Calculated properties

Task: estimate the rev-vdW-DF2//r2SCAN+rVV10 result for the reaction HfCp(NMe2)3 → Hf(C5H5)(NMe2)2* + NMe2* (HfCp(NMe2)3 = (cyclopentadienyl)tris(dimethylamido)hafnium) at a full inhibitor layer of C6H6 (bound by C6H6 → C6H6*; 2.5 per nm²) on bare Ru(0001) (1.57 nm² cell) (remark: not checked against measurements; the inhibitors move aside, over an unknown barrier).
Answer: reaction energy (from the separated reactants to the adsorbed products) 1.74 eV

Task: estimate the RPBE//r2SCAN+rVV10 result for the reaction HfCpCl3 → C5H4Cl3Hf* + H* (by C-H scission; HfCpCl3 = trichloro(cyclopentadienyl)hafnium) on clean Mo(110) (1.12 nm² supercell) (remark: not checked against measurements; other bonds change too).
Answer: reaction energy (from the separated reactants to the adsorbed products, with the surface annealed) -0.75 eV